At the r2SCAN level, a neutral vacancy on the tellurium sublattice (site 2 of 2) in Pb₈S₃SeTe₄ (R3̄m) (simulation box of 32 atoms) shows a net spin moment of the cell of 0.000 μB and a largest spin moment on one atom of 0.000 μB.
At the WC level, an arsenic-on-oxygen substitution (next to 4 Ca) in pyrochlore calcium pyrotantalate (substituted fraction x = 1/28) shows a net spin moment of the cell of 1 μB and a largest spin moment on one atom of 0.629 μB.
At the PBEsol level, Si substituting for Mg (site 2 of 2) in beta-MgMoO4 (C2/m) (1 in 4) shows a net spin moment of the cell of 0.000 μB and a largest spin moment on one atom of 0.346 μB.
According to AM05, a manganese-on-nickel substitution in trirutile nickel tantalate (substituted fraction x = 1/4) (remark: doubtful: the moment doesn't fit the electron count, so bands are partly filled on this k-mesh) has a net spin moment of the cell of 10.81 μB and a largest spin moment on one atom of 4.345 μB.
According to r2SCAN, neutral platinum on the nickel site (site 3 of 3) in Ni₂Pt₃Co (C2/m) (simulation box of 36 atoms) has a net spin moment of the cell of 29.75 μB and a largest spin moment on one atom of 2.203 μB.
According to LDA, a bismuth-on-tin substitution in a sheet of Sn₂HfS₆ (substituted fraction x = 1/8) (remark: doubtful) has a net spin moment of the cell of 0.465 μB and a largest spin moment on one atom of 0.040 μB.
According to r2SCAN, Sr substituting for Rb in RbCN5O2 (P1) (1 in 4) has a net spin moment of the cell of 1 μB and a largest spin moment on one atom of 0.196 μB.
At the r²SCAN+rVV10 level, an iron-on-gold substitution in Au₂Nb (P6/mmm) (substituted fraction x = 1/18) (remark: doubtful) shows a net spin moment of the cell of 1.802 μB.
At the r2SCAN level, Co substituting for Cu in Cu2Al2SSe3 (C2) (25% Co) shows a net spin moment of the cell of 2 μB and a largest spin moment on one atom of 1.803 μB.
At the r²SCAN+rVV10 level, a neutral vacancy on the potassium sublattice (8-fold site) in MnK₄Br₆ (R3̄c) (simulation box of 44 atoms) shows a net spin moment of the cell of 19 μB and a largest spin moment on one atom of 4.487 μB.
At the PBEsol level, an arsenic-on-sulfur substitution in Al₂Ag₂STe₃ (C2) (substituted fraction x = 1/4) (remark: doubtful: the moment doesn't fit the electron count, so bands are partly filled on this k-mesh) shows a net spin moment of the cell of 0.511 μB and a largest spin moment on one atom of 0.094 μB.
At the AM05 level, a manganese-on-silver substitution in TiAg₃NaTe₄ (P4̄3m) (substituted fraction x = 1/12) shows a net spin moment of the cell of 4 μB and a largest spin moment on one atom of 3.988 μB.
At the vdW-DF-cx level, a cobalt-on-niobium substitution in lithium niobite (LiNbO₂) (substituted fraction x = 1/8) (remark: doubtful: the moment doesn't fit the electron count, so bands are partly filled on this k-mesh) shows a net spin moment of the cell of 3.565 μB and a largest spin moment on one atom of 2.244 μB.
According to r²SCAN+D3(BJ), a molybdenum-on-vanadium substitution in VMgO₂ (I4₁/amd) (substituted fraction x = 1/8) has a net spin moment of the cell of 1 μB and a largest spin moment on one atom of 2.297 μB.
At the AM05 level, a sulfur-on-oxygen substitution (next to 2 Fe and 2 Ti) in FeTi₂O₅ (ferrous dititanate) (P1̄) (substituted fraction x = 1/20) shows a net spin moment of the cell of 0.036 μB and a largest spin moment on one atom of 3.543 μB.
At the SOGGA11 level, a lutetium-on-molybdenum substitution in scheelite-type calcium molybdenum oxide (I4₁/a) (25% Lu doping) shows a net spin moment of the cell of 3 μB and a largest spin moment on one atom of 0.599 μB.
At the PBEsol level, an indium-on-silicon substitution in SiP₂O₇ (silicon diphosphate) (P2₁/c) (substituted fraction x = 1/4) shows a net spin moment of the cell of 0.940 μB and a largest spin moment on one atom of 0.091 μB.
At the revTPSS level, a neutral H interstitial in CsC2O2 (C2/m) (40-atom cell) shows a net spin moment of the cell of 1 μB and a largest spin moment on one atom of 0.238 μB.
At the PBEsol level, a phosphorus-on-oxygen substitution in rhombohedral perovskite lanthanum gallium oxide (16.7% P doping) shows a net spin moment of the cell of 0.936 μB and a largest spin moment on one atom of 0.416 μB.
At the r²SCAN+rVV10 level, a strontium-on-potassium substitution in LaKSiS₄ (P2₁) (substituted fraction x = 1/4) (remark: doubtful) shows a net spin moment of the cell of 0.259 μB and a largest spin moment on one atom of 0.026 μB.
According to PBEsol, Ra substituting for Cs in Cs2NaFeBr6 (I4/mmm) (1 in 6) (remark: not the ground state) has a net spin moment of the cell of 14 μB and a largest spin moment on one atom of 3.769 μB.
At the vdW-DF2 level, neutral copper on the lithium site in CuSr₂LiO₄ (P4/mmm) (simulation box of 32 atoms) (remark: doubtful) shows a net spin moment of the cell of 0.222 μB and a largest spin moment on one atom of 0.078 μB.
At the r2SCAN level, a bismuth-on-selenium substitution (site 2 of 2) in ZnCdSeTe (I2₁2₁2₁) (substituted fraction x = 1/8) (remark: doubtful) shows a net spin moment of the cell of 0.333 μB and a largest spin moment on one atom of 0.080 μB.
At the BEEF-vdW level, a thallium-on-mercury substitution in HgK₂Cs₂Sb₂ (R3̄m) (substituted fraction x = 1/4) shows a net spin moment of the cell of 0.926 μB and a largest spin moment on one atom of 0.063 μB.
According to PBEsol, a silicon-on-aluminum substitution (site 2 of 3) in Al₃Ga₃In₂P₈ (Pm) (substituted fraction x = 1/6) (remark: doubtful: the moment doesn't fit the electron count, so bands are partly filled on this k-mesh) has a net spin moment of the cell of 0.542 μB and a largest spin moment on one atom of 0.050 μB.
At the LDA level, a lead-on-silver substitution in AgSr₂O₂Br (R3̄m) (substituted fraction x = 1/4) (remark: doubtful: the moment doesn't fit the electron count, so bands are partly filled on this k-mesh) shows a net spin moment of the cell of 0.670 μB and a largest spin moment on one atom of 0.206 μB.
At the PBEsol level, neutral cobalt on the hafnium site in Co₄HfY (F4̄3m) (simulation box of 24 atoms) (remark: doubtful: two programs disagree under PBEsol) shows a net spin moment of the cell of 15.61 μB.
At the DD-r²SCANH level, a zirconium-on-lanthanum substitution in CoLaH₆ (R3̄m) (substituted fraction x = 1/4) (remark: doubtful) shows a net spin moment of the cell of 0.250 μB and a largest spin moment on one atom of 0.111 μB.
At the MS2 level, a chlorine-on-oxygen substitution (5-fold site) in TiLaNO₂ (I2₁2₁2₁) (25% Cl doping) shows a net spin moment of the cell of 1 μB and a largest spin moment on one atom of 0.483 μB.
According to r²SCAN+rVV10, Mn substituting for Te in hexagonal GaTe (P63/mmc) (1 in 16) has a net spin moment of the cell of 3 μB and a largest spin moment on one atom of 4.005 μB.
According to LDA+U, a selenium-on-vanadium substitution in MgV₂O₆ (magnesium metavanadate) (C2/m) (substituted fraction x = 1/6) has a net spin moment of the cell of 0.999 μB and a largest spin moment on one atom of 0.185 μB.
At the r2SCAN level, a nickel-on-silicon substitution in orthorhombic beryllium silicon nitride (substituted fraction x = 1/8) (remark: doubtful: the cell isn't fully relaxed) shows a net spin moment of the cell of 2 μB and a largest spin moment on one atom of 1.196 μB.